Calculated properties

formula, space group, system, method, result
MgZr6N, #2, -, MS-PBEl, density of states within about 0.4 eV of the Fermi level 0.936 states/eV per atom
HfPdGa, #190, "In_Pd (10-fold site), 1/12 substitution", GGA-PBEsol, density of states within about 0.4 eV of the Fermi level 0.407 states/eV per atom
Co2PtCu4Al3, #156, -, r²SCAN, density of states within about 0.4 eV of the Fermi level 0.470 states/eV per atom; spin polarisation near the Fermi level -23.94 %; largest spin moment on one atom 1.827 μB
Ba2Zn2GeSn, #187, "Bi_Sn, 1/4 substitution", LDA, density of states within about 0.4 eV of the Fermi level 0.396 states/eV per atom
Zr6CoGa2, #189, "Ta_Zr (14-fold site), Ta doping level: 5.56%", GGA-PBEsol, density of states within about 0.4 eV of the Fermi level 1.014 states/eV per atom
NiCuAl4, #164, "neutral V_Ni, supercell of 24 atoms", GGA-PBEsol, density of states within about 0.4 eV of the Fermi level 0.392 states/eV per atom
V4AlS8, F-43m, "Br substituting for S (4-fold site), 1 in 16", r²SCAN, density of states within about 0.4 eV of the Fermi level 0.296 states/eV per atom; spin polarisation near the Fermi level 38.65 %; net spin moment of the cell 11.01 μB; largest spin moment on one atom 1.713 μB
GaAlBi2, #160, "neutral H_i, supercell of 28 atoms", HSE12s, density of states within about 0.4 eV of the Fermi level 0.107 states/eV per atom